Simulation summary

We ran r2SCAN-L on neutral interstitial carbon (C_i) in tetragonal Mg3AgCu2 (space group P4/mmm, no. 123) (supercell size: 24 atoms) and found that its electronic density of states near the Fermi level (within about 0.4 eV) is 0.294 states/eV per atom.
When the neutral titanium vacancy (VTi) in triclinic TiTaNb3 (space group P-1, no. 2) (supercell size: 30 atoms) is calculated with DFT-HSE06, the electronic density of states near the Fermi level (within about 0.4 eV) is 1.086 states/eV per atom.
When neutral antisite nickel on the silicon sublattice (NiSi) in tetragonal Hf2NiSi2 (space group P4/mbm, no. 127) (supercell size: 30 atoms) is calculated with BEEF-vdW, the electronic density of states near the Fermi level (within about 0.4 eV) is 0.422 states/eV per atom.
When Al substituting for Ga in Cu7GaSi2 (space group I4/mmm) (1 in 5) is calculated with DFT-PBEsol, the electronic density of states near the Fermi level (within about 0.4 eV) is 0.306 states/eV per atom.
We ran DFT-r2SCAN on a neutral Ba vacancy (next to 7 Ag) in Ba4Ag3Cu (space group Pmm2) (32-atom cell) and found that its electronic density of states near the Fermi level (within about 0.4 eV) is 0.714 states/eV per atom.
When calcium at the lanthanum position (CaLa) (next to 12 La) in cubic La7Zr (space group Fm-3m, no. 225) (1 of 28 replaced) is calculated with DFT-r2SCAN, the electronic density of states near the Fermi level (within about 0.4 eV) is 1.464 states/eV per atom.
When neutral antisite copper on the nickel sublattice (CuNi) (next to 1 Cu and 11 Ni) in tetragonal Ni8Cu (space group I4/mmm, no. 139) (supercell size: 27 atoms) is calculated with DFT-r2SCAN, the electronic density of states near the Fermi level (within about 0.4 eV) is 1.135 states/eV per atom, the DOS spin polarization near EF is -73.56 %, the net spin magnetic moment per cell is 16.36 Bohr magnetons and the maximum local spin moment is 0.768 Bohr magnetons.
We ran MS-PBEl on Rh substituting for Co (site 2 of 3) in Ir2Co5 (space group R-3m) (5% Rh) and found that its electronic density of states near the Fermi level (within about 0.4 eV) is 0.957 states/eV per atom, its DOS spin polarization near EF is -41.42 %, its net spin magnetic moment per cell is 40.19 Bohr magnetons and its maximum local spin moment is 1.959 Bohr magnetons.
We ran DFT-HSE06 on CaPd12 (space group P6/mmm) and found that its electronic density of states near the Fermi level (within about 0.4 eV) is 0.884 states/eV per atom.
We ran HISS on lead at the indium position (PbIn) (site 3 of 4) in monoclinic AgIn4Bi (space group Pm, no. 6) (25% Pb doping) and found that its electronic density of states near the Fermi level (within about 0.4 eV) is 0.376 states/eV per atom.
We ran DFT-HSE06 on Sc6Se2S3 (space group C2/m) and found that its electronic density of states near the Fermi level (within about 0.4 eV) is 0.415 states/eV per atom.
When a neutral Cu vacancy (site 3 of 3) in Ni4Cu3Al (space group Pmm2) (32-atom cell) is calculated with HSEsol, the electronic density of states near the Fermi level (within about 0.4 eV) is 0.477 states/eV per atom.
We ran DFT (LDA) on monoclinic Y2CoIr2Rh (space group C2/m, no. 12) and found that its electronic density of states near the Fermi level (within about 0.4 eV) is 0.912 states/eV per atom and its energy of mixing ΔE_mix (reference states: Y2Ir3Rh and Y2Co3Rh, both in space group R-3m) is -36.99 meV atom⁻¹.
We ran DFT-PBEsol on Br substituting for Te in TiTe (space group Pnma) (1 in 16) and found that its electronic density of states near the Fermi level (within about 0.4 eV) is 0.721 states/eV per atom.
We ran DFT-r2SCAN on PuPt2 (space group Fd-3m) and found that its electronic density of states near the Fermi level (within about 0.4 eV) is 1.573 states/eV per atom, its DOS spin polarization near EF is 69.18 % and its maximum local spin moment is 5.137 Bohr magnetons.
When tetragonal HfRhNiZn (space group I-4m2, no. 119) is calculated with r2SCAN+SOC, the electronic density of states near the Fermi level (within about 0.4 eV) is 0.367 states/eV per atom.